Simulation summary

monoclinic Sn₂WO₅ (P2₁/c, no. 14), holes by DFT-HSE06 => thermoelectric power at 600 K and a carrier density of 1e+18 cm⁻³ 747 uV/K, thermoelectric power at 600 K and a carrier density of 1e+19 cm⁻³ 548 uV/K, thermoelectric power at 600 K and a carrier density of 1e+20 cm⁻³ 350 uV/K, thermoelectric power at 600 K and a carrier density of 1e+21 cm⁻³ 154 uV/K
triclinic Ti₂O(PO₄)₂ (P1̄, no. 2), holes by r²SCAN + SOC (remark: The holes are so heavy that they may hop rather than move in bands, which the calculation assumes) => thermoelectric power at 600 K and a carrier density of 1e+18 cm⁻³ 758 uV/K, thermoelectric power at 600 K and a carrier density of 1e+19 cm⁻³ 560 uV/K, thermoelectric power at 600 K and a carrier density of 1e+20 cm⁻³ 361 uV/K, thermoelectric power at 600 K and a carrier density of 1e+21 cm⁻³ 160 uV/K